## ScInTeO6 in P312
DFT (r2SCAN) results
theoretical E_g^dir: 3.45 eV
theoretical E_g (with SOC): 3.39 eV

## As2 S3 in #12
hybrid DFT (HSE06) results
theoretical E_g^dir: 1.56 eV
theoretical E_g (with SOC): 1.43 eV
experiment: As2 S3 (amorphous): optical gap 2.3 eV (absorption edge, glass); As2 S3 (phase not stated): smallest direct gap 2.9 eV (single crystal, optical absorption and reflectivity)